DFT results

NaBiS2 in R-3m, at 4.5 GPa; MACE-MPA-0 (machine-learned potential); bulk modulus: 60 GPa
CuTe2I in P21/c, +4.5% shear strain between [001] and [010]; r²SCAN (remark: doubtful); electron effective mass: 0.76 m₀
lead ruthenium oxide Pb₃Ru₂O₇ in I4/mmm; SevenNet-0 (machine-learned potential) (remark: without LO-TO splitting); top zone-centre optical mode: 470 1/cm
zirconium titanium niobium nitride Zr₃TiNb₂N₆ in Pm, [100] axis strained uniaxially by +1%; PET-OMAD-S (machine-learned potential); average volume per atom: 11.0 Å3/atom